Simulation summary

intermetallic YRhZn3Cd [R3m, no. 160]
functional: SOGGA
aggregate shear-wave velocity VS: 2.661 km s⁻¹
elastic-constant Debye temperature TD: 348.7 K

Cr2 Ge1 S4 Se2 V1 [P1, no. 1]
functional: MACE-MPA-0 (machine-learned potential)
aggregate shear-wave velocity VS: 2.693 km s⁻¹
elastic-constant Debye temperature TD: 335.2 K

intermetallic Pt3CuNiAl3 [I4mm, no. 107]
functional: PET-OMat-S (machine-learned potential)
aggregate shear-wave velocity VS: 2.112 km s⁻¹
elastic-constant Debye temperature TD: 291.1 K

Br2 Ca3 Cl1 P1 [P4/mmm, no. 123]
functional: vdW-DF2
aggregate shear-wave velocity VS: 2.991 km s⁻¹
elastic-constant Debye temperature TD: 319.1 K

Al3 Ca2 Ge2 Pd1 Sr1 [Amm2, no. 38]
functional: MACE-MPA-0 (machine-learned potential)
aggregate shear-wave velocity VS: 2.839 km s⁻¹
elastic-constant Debye temperature TD: 335.9 K

OsFeP2 [Pmc21]
functional: GGA-PBEsol
aggregate shear-wave velocity VS: 3.488 km s⁻¹
elastic-constant Debye temperature TD: 502.3 K

intermetallic Co2Ni3PtCu8 [C2, no. 5]
functional: EAM (force field)
aggregate shear-wave velocity VS: 2.516 km s⁻¹
elastic-constant Debye temperature TD: 371.5 K

intermetallic Ba3Mg2Cd2Au4 [Imm2, no. 44]
functional: SevenNet-0 (machine-learned potential)
aggregate shear-wave velocity VS: 1.221 km s⁻¹
elastic-constant Debye temperature TD: 134.3 K

intermetallic TiNi3Al4 [I4/mmm, no. 139]
functional: GGA-PBEsol
aggregate shear-wave velocity VS: 3.830 km s⁻¹
elastic-constant Debye temperature TD: 541.2 K

ordered IrSbTe0.25S0.75 [R3, no. 146]
functional: MACE-MPA-0+D3(BJ) (machine-learned potential)
aggregate shear-wave velocity VS: 2.766 km s⁻¹
elastic-constant Debye temperature TD: 341.9 K

niobium rhodium arsenide (NbRhAs) [Pnma, no. 62]
functional: GGA-PBEsol
aggregate shear-wave velocity VS: 2.779 km s⁻¹
elastic-constant Debye temperature TD: 376.2 K

intermetallic YScZr6Cu4 [I4mm, no. 107]
functional: PET-OMat-S (machine-learned potential)
aggregate shear-wave velocity VS: 2.373 km s⁻¹
elastic-constant Debye temperature TD: 291.6 K

ordered In0.8Al0.2P0.8As0.2 [I-4m2, no. 119]
functional: GGA-PBEsol
aggregate shear-wave velocity VS: 2.684 km s⁻¹
elastic-constant Debye temperature TD: 305.7 K

intermetallic FePd3Pt [Cm, no. 8]
functional: EAM (force field)
aggregate shear-wave velocity VS: 2.168 km s⁻¹
elastic-constant Debye temperature TD: 302.1 K

intermetallic TaAlCo3Cu [R3m, no. 160]
functional: EAM (force field)
aggregate shear-wave velocity VS: 2.476 km s⁻¹
elastic-constant Debye temperature TD: 349.6 K

Nb2PdPtGe2 [Pmc21]
functional: PET-OMat-S (machine-learned potential)
aggregate shear-wave velocity VS: 2.494 km s⁻¹
elastic-constant Debye temperature TD: 329.3 K

La2FeGaC [P4/mmm]
functional: GGA-PBEsol
aggregate shear-wave velocity VS: 2.501 km s⁻¹
elastic-constant Debye temperature TD: 304.5 K

cobalt palladium zirconium silicide (Co3PdZr2Si4) [C222, no. 21]
functional: PET-OMat-S (machine-learned potential)
aggregate shear-wave velocity VS: 3.480 km s⁻¹
elastic-constant Debye temperature TD: 477.7 K

GdCu2Ge2 [I4/mmm]
functional: GGA-PBEsol
aggregate shear-wave velocity VS: 2.678 km s⁻¹
elastic-constant Debye temperature TD: 348.4 K

Ba2 Cu1 Li1 Se6 Y2 [Pm, no. 6]
functional: PET-OMAD-S (machine-learned potential)
aggregate shear-wave velocity VS: 2.224 km s⁻¹
elastic-constant Debye temperature TD: 246.8 K

Ta3NbN5 [Cm]
functional: PET-MAD-S 1.6 (machine-learned potential)
aggregate shear-wave velocity VS: 3.316 km s⁻¹
elastic-constant Debye temperature TD: 491.8 K

ordered Fr4HgAs0.5P1.5 [Pm, no. 6]
functional: PET-MAD-S 1.6 (machine-learned potential)
aggregate shear-wave velocity VS: 1.043 km s⁻¹
elastic-constant Debye temperature TD: 97.10 K

Se5 Te1 Zr6 [P-62m, no. 189]
functional: PET-OMat-S (machine-learned potential)
aggregate shear-wave velocity VS: 3.232 km s⁻¹
elastic-constant Debye temperature TD: 388.4 K

intermetallic Ru2Ir2Co [R3m, no. 160]
functional: GGA-PBEsol
aggregate shear-wave velocity VS: 3.590 km s⁻¹
elastic-constant Debye temperature TD: 502.0 K